Simulation summary

Formula  System  Functional  Remark  Maximum He penetration depth (measured from the highest target atom, negative above it) [Å]  Nearest approach of the impinging particle to any tungsten atom [Å]  Maximum E_recoil over all W atoms of the slab [eV]
bare W(100)  one impact of a neutral 15 eV He atom, incident along the normal, on a line that passes 1.41 Å from W at the top and 1.74 Å from W at the top, slab at 0 K  r²SCAN molecular dynamics  one trajectory, not a mean  0.55  1.17  1.10